Simulation summary

BaRh3Zn2 (P6/mmm)
functional: PBEsol+DMFT
computed band gap: 0.00 eV

S2Se4Zr3 (C2/m)
functional: SevenNet-0+D3(BJ) (machine-learned potential)
shear modulus (Hill average): 17.59 GPa
Young's modulus (Hill average): 44.11 GPa
Poisson's ratio (Hill average): 0.253

Ge4HfTi (C2/m), (110) face, 8.9 Å film
functional: HSEsol
density of states within about 0.2 eV of the Fermi level: 0.388 states/eV per atom

Co4AsSb3 (Pmm2)
functional: rVV10
density of states within about 0.4 eV of the Fermi level: 0.689 states/eV per atom

In8Sn (I4/mmm), (110) surface, 20.4 Å film
functional: LDA
remark: doubtful: it includes the strain energy of another functional's geometry
surface energy: 0.58 J/m2

C2NaO2 (P21/c), N_{O} (4-fold site), 6.25% N
functional: GGA-PBEsol
net spin moment of the cell: 1 μB
largest spin moment on one atom: 0.243 μB

Ta3Co6AsP5 (P31c), far pair
functional: GGA-PBEsol
density of states within about 0.4 eV of the Fermi level: 0.592 states/eV per atom
interaction energy of the pair (negative for attraction): -0.034 eV

As2Rb2Si (Ibam), V_{Si} (q = 0), 30-atom cell
functional: HSE
computed widest gap near the Fermi level: 0.965 eV
computed gap between filled and empty levels: 0.965 eV

Mo2OsTe4 (P-1)
functional: r²SCAN+rVV10
remark: doubtful: it includes the strain energy of another functional's geometry
energy of formation: -0.28 eV/atom

CdSe2Te2Zn3 (R3m)
functional: r²SCAN
hole mass (harmonic mean over directions): 0.258 m_e

B2NbZr (C2), Ga_{B} (9-fold site), 1 in 14
functional: r²SCAN+SOC
substitution energy: 1.76 eV

Te8Ti3V (R-3m), two-dimensional structure, 2 layers
functional: HSE06+D3(BJ)
computed band gap: 0.00 eV

As2CuPtSr (P4/nmm), (100) face, 8.7 Å film
functional: HSE
work function: 4.00 eV

beta′-Mg9Si5, In_{Mg} (4-fold site), 1 in 18
functional: r²SCAN
lattice constant a: 7.150 Å
lattice constant c: 12.34 Å
mean distance from the doped site to its 4 nearest neighbours: 2.755 Å
change in volume per atom: 0.707 %

K2Li2Te4Zr (C222), Nb_{Zr}, 1 in 4
functional: HSE
remark: doubtful
computed widest gap near the Fermi level: 1.290 eV

Heusler AlCo2Ta, Re_{Ta}, 1 in 8
functional: AM05
density of states within about 0.4 eV of the Fermi level: 0.720 states/eV per atom
spin polarisation near the Fermi level: -15.75 %
net spin moment of the cell: 15.32 μB
largest spin moment on one atom: 0.993 μB